First-principles data

When LuNaP2S6 (P-1) is calculated with DFT-r2SCAN, the high-frequency relative permittivity is 4.94, the ionic permittivity is 5.02, the refr. index is 2.22, the optical anisotropy Δn is 0.218, the reflectance R (hν < Eg) is 0.144 and the electronic dipole polarizability is 30.2 Å³ per formula unit.
When CuK2Sb (Cmcm) is calculated with r2SCAN and r2SCAN+rVV10 (remark: has imaginary modes), the high-frequency relative permittivity is 6.25, the refr. index is 2.50, the optical anisotropy Δn is 0.490, the reflectance R (hν < Eg) is 0.184, the electronic dipole polarizability is 19.2 Å³ per formula unit and the ωLO,max is 253 cm^-1.
When hexagonal elpasolite Cs2F6GaNa is calculated with DFT-r2SCAN, the high-frequency relative permittivity is 2.22, the ionic permittivity is 4.10, the refr. index is 1.49, the optical anisotropy Δn is 0.006, the reflectance R (hν < Eg) is 0.039 and the electronic dipole polarizability is 11.6 Å³ per formula unit.
We ran DFT-HSE06 on ClISn (Pnma) and found that its high-frequency relative permittivity is 5.86, its refr. index is 2.42, its optical anisotropy Δn is 0.354, its reflectance R (hν < Eg) is 0.173 and its electronic dipole polarizability is 14.0 Å³ per formula unit.
We ran DFT-r2SCAN on HoLiO2 (P2_1/c) and found that its high-frequency relative permittivity is 3.48, its ionic permittivity is 8.93, its refr. index is 1.87, its optical anisotropy Δn is 0.031, its reflectance R (hν < Eg) is 0.091 and its electronic dipole polarizability is 5.48 Å³ per formula unit.
When AgGaSTe (Cc) is calculated with r2SCAN and r2SCAN+rVV10, the high-frequency relative permittivity is 8.08, the ionic permittivity is 2.76, the refr. index is 2.84, the optical anisotropy Δn is 0.086, the reflectance R (hν < Eg) is 0.230 and the electronic dipole polarizability is 17.0 Å³ per formula unit.
When BaF8Fe2 (C2) is calculated with r2SCAN+U and HSE06, the high-frequency relative permittivity is 2.46, the ionic permittivity is 6.55, the refr. index is 1.57, the optical anisotropy Δn is 0.030, the reflectance R (hν < Eg) is 0.049 and the electronic dipole polarizability is 12.0 Å³ per formula unit.
We ran DFT-r2SCAN on Mg3O4Zn (P4/mmm) and found that its high-frequency relative permittivity is 3.40, its ionic permittivity is 8.87, its refr. index is 1.84, its optical anisotropy Δn is 0.020, its reflectance R (hν < Eg) is 0.088 and its electronic dipole polarizability is 7.98 Å³ per formula unit.
When rhombohedral Al3B4NdO12 is calculated with DFT-r2SCAN, the high-frequency relative permittivity is 3.13, the ionic permittivity is 8.81, the refr. index is 1.77, the optical anisotropy Δn is 0.075, the reflectance R (hν < Eg) is 0.077 and the electronic dipole polarizability is 18.2 Å³ per formula unit. Measurements on Al3B4NdO12 (R32) find a refractive index of 1.79 (huntite, in the basal plane).
We ran DFT-HSE06 on Ag5AuF4 (Cm) and found that its high-frequency relative permittivity is 5.04, its refr. index is 2.24, its optical anisotropy Δn is 0.324, its reflectance R (hν < Eg) is 0.147 and its electronic dipole polarizability is 22.1 Å³ per formula unit.
When AlO5Sr2V (Ima2) is calculated with r2SCAN+U and HSE06, the high-frequency relative permittivity is 3.63, the ionic permittivity is 9.78, the refr. index is 1.91, the optical anisotropy Δn is 0.127, the reflectance R (hν < Eg) is 0.097 and the electronic dipole polarizability is 13.1 Å³ per formula unit.
We ran DFT-HSE06 on Ca3GeN3 (R-3) and found that its high-frequency relative permittivity is 5.30, its refr. index is 2.30, its optical anisotropy Δn is 0.163, its reflectance R (hν < Eg) is 0.156 and its electronic dipole polarizability is 15.9 Å³ per formula unit.